Computed values

rev-vdW-DF2 on r²SCAN+rVV10 geometries run on one H2 molecule on free-standing graphene with a six-atom hole (one ring) whose 6 rim atoms are replaced by O (remark: r2SCAN+rVV10 missed its lab check on the few such cases measured; partly strain, at r2SCAN+rVV10's lattice constant) finished: ΔE (free gas → permeation TS) = 0.039 eV, through-plane migration barrier (physisorbed state → TS) = 0.105 eV
HSE06-D3(BJ) on r²SCAN+rVV10 geometries run on Kr/graphene (one Kr atom, pristine free-standing sheet) (remark: r2SCAN+rVV10 missed its lab check on the few such cases measured; bonds of the sheet break open; partly strain, at r2SCAN+rVV10's lattice constant) finished: ΔE (free gas → permeation TS) = 20.18 eV, through-plane migration barrier (physisorbed state → TS) = 20.32 eV
RPBE-D3(0) on r²SCAN+rVV10 geometries run on one H2 molecule on free-standing monolayer 1H-MoS2 with two S vacancies, one in each face and as close as they can be (remark: r2SCAN+rVV10 missed its lab check on the few such cases measured; one such state, which may not be the lowest) finished: energy relative to the free gas (dissociated and chemisorbed) = -0.52 eV
r²SCAN+rVV10 run on one Ar atom on free-standing graphene with a ten-atom hole (two fused rings) whose 8 rim atoms each carry one H (remark: r2SCAN+rVV10 missed its lab check on the few such cases measured) finished: ΔE (free gas → permeation TS) = 0.273 eV, adsorption energy at the physisorption minimum (negative for binding) = -0.121 eV, through-plane migration barrier (physisorbed state → TS) = 0.39 eV